Calculated properties

## Co4 Ni3 in P6_3/m, #176
r2SCAN+rVV10, from the optical spectrum results
plasma frequency of the conduction electrons: 6.26 eV

## Ge1 In2 N4 Zn1 in I-42m, #121
a photodiode's simulation (drift-diffusion, with HSE06's gap and carriers and r2SCAN's spectrum) results
remark: for evenly absorbed light, since the calculation absorbs none
photodiode cut-off frequency: 27.71 GHz
photodiode saturation current density: 8424.4 A/cm²

## Ir1 Mg1 Sb1 in F-43m, #216
r²SCAN results
atomic volume: 20.0 Å^3/atom

## Cr3 Ga1 Li4 O8 in P2/m, #10
r2SCAN+U results
atomic volume: 8.8 Å^3/atom

## Ga1 Pr2 in Pnma, #62
r2SCAN, for the best-conducting or the mean polarisation results
remark: above a zero of ε1 at 0.67 eV that is too damped to count
lowest plasmon energy (best-conducting or mean polarization): 12.48 eV

## Ca2Zn3S5 in I-4m2
HSE results
magnetic moment: 0.00 μB/atom

## α-V2O5
r2SCAN+rVV10 results
density: 3.50 g/cc
energy above the convex hull of competing phases: 13 meV per atom
cohesive energy: 5.94 eV per atom
lab value: density = 3.35 g/cm³ (orthorhombic, theoretical density), cohesive energy = 5.68 eV per atom (atomization enthalpy at 298 K, from measured heats, thermochemical cycle)

## Dy2 Ru1 Tb1(010) slab in Pnma, #62
r²SCAN results
E_vac − EF: 2.70 eV

## Hg2GeSe4 in I-4, temperature: 300, mass of: Hg, mass: 112.4
Boltzmann equation in r2SCAN+rVV10, with Hg's mass set to 112.4 results
orientation-averaged phonon thermal conductivity at 300 K from the Boltzmann transport equation using r²SCAN and a modified mass for one element: 1.44 W m⁻¹ K⁻¹
largest principal value of the r2SCAN BTE lattice thermal conductivity tensor at 300 K with the mass of one element artificially altered: 1.62 W m⁻¹ K⁻¹
lowest directional κL at 300 K (r2SCAN, phonon BTE, mass of one element altered): 1.09 W m⁻¹ K⁻¹
ratio of κph along the most conductive direction to that along the least conductive at 300 K with one element assigned a different mass (Boltzmann transport, r²SCAN meta-GGA): 1.49
mean phonon thermal conductivity of the isotopically pure crystal at 300 K from the Boltzmann transport equation in r2SCAN, with the mass of one element altered: 1.46 W m⁻¹ K⁻¹
mean fractional linewidth ⟨Γ/ω⟩ at T = 300 K from the phonon BTE (r2SCAN, one element assigned a different mass): 3.22 %

## Bi1 O4 Sc1 in I4_1md, #109
HSE results
calculated band gap Eg: 1.36 eV

## NaAu4Ga2 in P21/c, (20-1) surface
r²SCAN results
E_vac − EF: 4.14 eV

## Ag1 Er1 Ge1 in P-62m, #189
r²SCAN results
modulus of rigidity (G): 59 GPa
Young modulus: 146 GPa